Simulation summary

* ordered Mg₀.₅Zn₀.₅SiO₃ in R3, No. 146: DFT-LDA density 4.613 g/cm³, mean distance to the nearest neighbour 1.805 Å, lattice constant a 4.719 Å, lattice constant c 13.54 Å, mean distance from the Si site to its 6 nearest neighbours 1.790 Å
* HfMoC₂ in P4/mmm, No. 123: GGA-PBEsol density 11.19 g/cm³, mean distance to the nearest neighbour 2.215 Å, lattice constant a 3.162 Å, lattice constant c 4.430 Å, mean distance from the Mo site to its 6 nearest neighbours 2.229 Å
* KHTa2O6 in R3: GGA-PBE density 5.560 g/cm³, mean distance to the nearest neighbour 1.879 Å, lattice constant a 5.194 Å, lattice constant c 19.10 Å, mean distance from the K site to its 3 nearest neighbours 2.711 Å
* Pb3ZrSn2O9 in Pmm2: r²SCAN density 8.636 g/cm³, mean distance to the nearest neighbour 2.132 Å, lattice constant a 4.107 Å, lattice constant b 12.28 Å, lattice constant c 4.172 Å, mean distance from the Sn site to its 5 nearest neighbours 2.045 Å
* WMoN2 in Pmma: DFT-LDA (remark: doubtful: the cells may differ in a second way, such as a distortion that only some of them made, so their differences needn't come from the stated change) density 13.10 g/cm³, mean distance to the nearest neighbour 2.152 Å
* CoFe in P4/mmm, No. 123: GGA-PBEsol density 8.848 g/cm³, mean distance to the nearest neighbour 2.430 Å, lattice constant a 2.430 Å, lattice constant c 10.94 Å, mean distance from the Co site to its 12 nearest neighbours 2.449 Å; vs measured: CoFe (wairauite, Pm-3m): density 8.2 g/cm³
* La₂ZnTiO₆ in Fm3̄m, No. 225: GGA-PBEsol density 6.760 g/cm³, mean distance to the nearest neighbour 2.091 Å, lattice constant a 7.822 Å, mean distance from the Zn site to its 6 nearest neighbours 1.999 Å
* PbBeSSe in R3m, No. 160: GGA-PBEsol density 5.633 g/cm³, mean distance to the nearest neighbour 2.409 Å, lattice constant a 3.620 Å, lattice constant c 25.50 Å, mean distance from the Be site to its 6 nearest neighbours 2.857 Å
* TiSi3C4 in P3m1: GGA-PBEsol density 3.412 g/cm³, mean distance to the nearest neighbour 1.900 Å, lattice constant a 3.134 Å, lattice constant c 10.30 Å, mean distance from the Ti site to its 4 nearest neighbours 1.991 Å
* ordered AgGa₀.₅Al₀.₅Te₂ in I4̄, No. 82: GGA-PBE density 5.438 g/cm³, mean distance to the nearest neighbour 2.698 Å, lattice constant a 6.396 Å, lattice constant c 12.28 Å, mean distance from the Ag site to its 4 nearest neighbours 2.800 Å
* CaTaO₃ in I4/mcm, No. 140: GGA-PBE density 7.042 g/cm³, mean distance to the nearest neighbour 2.129 Å, lattice constant a 5.595 Å, lattice constant c 8.105 Å, mean distance from the Ta site to its 6 nearest neighbours 2.030 Å
* TaSi₃Ge₄ in Amm2, No. 38: GGA-PBE density 4.970 g/cm³, mean distance to the nearest neighbour 2.452 Å, lattice constant a 3.936 Å, lattice constant b 8.173 Å, lattice constant c 11.54 Å, mean distance from the Ta site to its 4 nearest neighbours 2.539 Å
* InAlPSb in P3m1: GGA-PBEsol density 4.492 g/cm³, mean distance to the nearest neighbour 2.492 Å, lattice constant a 4.248 Å, lattice constant c 6.966 Å, mean distance from the In site to its 4 nearest neighbours 2.642 Å
* AlCu in P6̄m2, No. 187: GGA-PBEsol density 5.649 g/cm³, mean distance to the nearest neighbour 2.572 Å, lattice constant a 2.759 Å, lattice constant c 4.038 Å, mean distance from the Al site to its 12 nearest neighbours 2.665 Å; vs measured: AlCu (body-centered orthorhombic): density 5.13 g/cm³
* ordered Ga₀.₅Al₀.₅Sb in P3m1, No. 156: GGA-PBE density 4.689 g/cm³, mean distance to the nearest neighbour 2.692 Å, lattice constant a 4.388 Å, lattice constant c 14.45 Å, mean distance from the Sb site to its 4 nearest neighbours 2.695 Å
* L12-ordered AuNi₃: GGA-PBE density 12.24 g/cm³, mean distance to the nearest neighbour 2.616 Å, lattice constant a 3.699 Å, mean distance from the Au site to its 12 nearest neighbours 2.616 Å
* MoP in Pnma, No. 62: GGA-PBEsol density 7.433 g/cm³, mean distance to the nearest neighbour 2.447 Å, lattice constant a 5.663 Å, lattice constant b 3.200 Å, lattice constant c 6.259 Å, mean distance from the Mo site to its 6 nearest neighbours 2.486 Å; vs measured: MoP (P-6m2): density 7.34 g/cm³
* PtNi2 in Cmmm: DFT-LDA density 14.71 g/cm³, mean distance to the nearest neighbour 2.508 Å, lattice constant a 3.630 Å, lattice constant b 10.91 Å, lattice constant c 3.560 Å
* Nb₃W₃PtAl in R3, No. 146: r²SCAN density 13.32 g/cm³, mean distance to the nearest neighbour 2.597 Å, lattice constant a 7.209 Å, lattice constant c 8.741 Å, mean distance from the W site to its 14 nearest neighbours 2.948 Å
* V₂MnRu in P4/mmm, No. 123: GGA-PBEsol density 8.748 g/cm³, mean distance to the nearest neighbour 2.488 Å, lattice constant a 2.894 Å, lattice constant c 5.845 Å, mean distance from the Ru site to its 8 nearest neighbours 2.572 Å
* Cr₃TaCN₃ in P3m1, No. 156: GGA-PBEsol density 9.312 g/cm³, mean distance to the nearest neighbour 2.038 Å, lattice constant a 2.761 Å, lattice constant c 10.56 Å, mean distance from the Ta site to its 6 nearest neighbours 2.204 Å
* Hf₂ZrSiO₈ in P4̄m2, No. 115: GGA-PBE density 7.691 g/cm³, mean distance to the nearest neighbour 1.986 Å, lattice constant a 3.492 Å, lattice constant c 10.70 Å, mean distance from the Si site to its 4 nearest neighbours 1.915 Å
* vacancy-ordered double perovskite Rb₂PtBr₆: GGA-PBE density 4.520 g/cm³, mean distance to the nearest neighbour 2.794 Å, lattice constant a 10.75 Å, mean distance from the Rb site to its 12 nearest neighbours 3.805 Å; vs measured: a = 10.41 Å (K2PtCl6 type, cubic, X-ray powder diffraction)
* Ag₃SCl in R3, No. 146: r²SCAN density 6.024 g/cm³, mean distance to the nearest neighbour 2.544 Å, lattice constant a 6.619 Å, lattice constant c 8.523 Å, mean distance from the Cl site to its 6 nearest neighbours 2.980 Å
* GaCu₂Zn in P4/mmm, No. 123: GGA-PBE density 8.125 g/cm³, mean distance to the nearest neighbour 2.617 Å, lattice constant a 3.950 Å, lattice constant c 3.435 Å, mean distance from the Ga site to its 12 nearest neighbours 2.676 Å
* BaCaTi2O6 in P4/mmm, P4/mmm order with 67% unlike pairs: GGA-PBEsol density 5.100 g/cm³, mean distance to the nearest neighbour 2.117 Å
* Sn₂PbSi in Pmm2, No. 25: GGA-PBEsol density 6.142 g/cm³, mean distance to the nearest neighbour 2.699 Å, lattice constant a 4.446 Å, lattice constant b 4.499 Å, lattice constant c 6.388 Å, mean distance from the Pb site to its 4 nearest neighbours 2.777 Å
* Mg₃Y₂As₄ in P4̄3m, No. 215, -0.75% biaxial strain parallel to (001): GGA-PBE density 3.489 g/cm³, mean distance to the nearest neighbour 2.741 Å, shortest distance from Y to its first shell of neighbours 2.718 Å, longest distance from Y to its first shell of neighbours 2.824 Å, strain normal to the (001) plane 0.663 %
* ordered Zr₀.₅Hf₀.₅Si in P2₁/m, No. 11: GGA-PBEsol density 7.960 g/cm³, mean distance to the nearest neighbour 2.578 Å, lattice constant a 5.243 Å, lattice constant b 3.766 Å, lattice constant c 6.887 Å, β of the conventional cell 90.17 °
* Mn in Im-3m: GGA-PBE (remark: not the ground state) density 8.361 g/cm³, mean distance to the nearest neighbour 2.420 Å, lattice constant a 2.794 Å, mean distance from the Mn site to its 8 nearest neighbours 2.420 Å; vs measured: Mn (α, body-centered cubic, I-43m): density 7.44 g/cm³
* OsAl₂ in Immm, No. 71: r²SCAN density 8.794 g/cm³, mean distance to the nearest neighbour 2.572 Å, lattice constant a 3.057 Å, lattice constant b 4.354 Å, lattice constant c 6.928 Å, mean distance from the Al site to its 3 nearest neighbours 2.577 Å
* CsAgF₂ in P4/mmm, No. 123: GGA-PBEsol density 5.592 g/cm³, mean distance to the nearest neighbour 2.711 Å, lattice constant a 3.907 Å, lattice constant c 5.423 Å, mean distance from the Ag site to its 6 nearest neighbours 2.746 Å